Calculations on HCHO(ads) on (CH3)3CN-precovered Mo(110) with a (CH3)3CN areal density of 2.9 × 10^14 cm⁻² (1.75 nm² cell) with rev-vdW-DF2 (remark: this method missed its lab check on clean surfaces; the clean surface's cell may differ in width) yield an adsorption energy difference from the bare surface (positive if weaker) of 0.24 eV.